First-principles data

alpha-Al2O3, Co incorporated on the Al sublattice (CoAl), charge +1, spin 1/2, about C3 symmetry, nucleus: Al with 6 O at 1.83 to 2.01 Å, 2.64 Å from the atom with the most spin by PBEsol on HSE06 geometries → ²⁷Al CQ 4.44 MHz, atomic spin population (Voronoi partitioning) 0.002 electrons
wurtzite AlN (P63mc), Mg on Al's site next to Si on Al's site, charge +1, spin 1/2, about C1 symmetry, nucleus: Al with 4 N at 1.87 to 1.91 Å, 1.91 Å from the atom with the most spin by hybrid DFT (HSE06) → ²⁷Al CQ 5.84 MHz, ηQ 0.45, atomic spin population (Voronoi partitioning) -0.004 electrons, atomic s spin population ρs (PAW sphere) -0.003 electrons, p-projected spin magnetization within the atom's PAW sphere -0.005 electrons, d-orbital spin population in the atom's PAW sphere 0.003 electrons